DFT results

NbSe₂Br₂ (C2/m), 2D sheet, 2 layers
functional: LDA
calculated minimum direct energy gap: 1.030 eV

AuIn (P6₃/mmc)
functional: r2SCAN
lattice constant a: 4.267 Å
c lattice constant: 5.663 Å
density: 11.59 g/cm3
mean nearest-neighbour distance: 2.837 Å
In–neighbour distance averaged over the 6 closest atoms: 2.842 Å